Computed values

Within MACE-MPA-0+D3(BJ) (machine-learned potential), a 2D slab of SnSiCS (parallel-stacked bilayer, Sn on top of Sn) is found to have a binding energy per unit area between the two layers of 0.213 J m⁻².
Within LDA, a 2D slab of GeSb2Se4 (180°-twisted bilayer, Se-on-Sb stacking) is found to have a binding energy per unit area between the two layers of 0.272 J m⁻².